Computed values

Q: What does PW91 give for HfSrCO (R3m, #160) (remark: doubtful: it includes the strain energy of another functional's geometry)?
A: The formation enthalpy is -1.47 eV per atom.

Task: estimate the WC result for NiPtRu2 (110) (P4mm, #99) (9.5 Å thin film).
Answer: calculated electronic band gap 0.00 eV

Task: estimate the DFT-PBEsol result for PbSnF4 (P4/mmm, #123).
Answer: relative permittivity ε_r (electronic contribution, averaged over directions) 3.635, isotropically averaged refractive index n(λ → ∞) 1.907 and birefringence Δn (n_e − n_o) -0.002

Q: What does DFT-PBE give for the (010) surface of W3Ge2Si4 (Fmm2) (20.8 Å film)?
A: The specific surface energy is 1.88 J m⁻².

Task: estimate the DFT (r2SCAN) result for an I_S center (12-fold site) in cotunnite-type thorium disulfide (substituted fraction x = 1/16).
Answer: a 7.393 Å, lattice parameter b 4.297 Å, cell parameter along the c axis 8.838 Å, mean dopant–neighbour distance over the 12 closest atoms 3.315 Å and per-atom volume change ΔV/V_0 3.359 %

Experimentally, HfC (Fm-3m) has a work function of 3.4 eV.
Task: estimate the DFT-PBEsol result for the (001) surface of rock-salt HfC (Fm-3m) (18.4 Å film).
Answer: workfunction 4.20 eV

Task: estimate the DFT-PBEsol result for CuPt-ordered InP0.5As0.5 (11-20) (8.5 Å thin film).
Answer: average nearest-neighbor distance 2.547 Å, vertical distance between the film's topmost and bottommost nuclei 7.079 Å and minimum distance between any two atoms 2.518 Å

Q: What does optB88-vdW give for a neutral Se vacancy (site 4 of 4) in WSSe (Pm) (24-atom cell, from the pure elements) (remark: doubtful: it includes the strain energy of another functional's geometry)?
A: The E_form is 2.45 eV.